According to transition-state theory with Eckart tunneling on PBE0-D3(BJ)//ωB97X-D3(BJ), the gas-phase addition WOCl4 + HBr → W(OH)BrCl4 (remark: not checked against measurements; may be far slower at low pressure) has a log10 k_HPL at 100 °C (k in cm³/molecule/s) of -23.7, a log10 k_HPL at 200 °C (k in cm³/molecule/s) of -21.6, a log10 k_HPL at 300 °C (k in cm³/molecule/s) of -20.2 and a log10 k_HPL at 400 °C (k in cm³/molecule/s) of -19.1.